We ran r²SCAN on Pt incorporated on the Au sublattice (8-fold site) in Au$_{4}$LaBa$_{3}$ (P4/mmm) (1 of 16 replaced) and found that its lattice constant a is 3.921 Å, its lattice constant c is 15.73 Å, its mean distance from the doped site to its 8 nearest neighbours is 3.357 Å and its change in volume per atom is -0.660 %.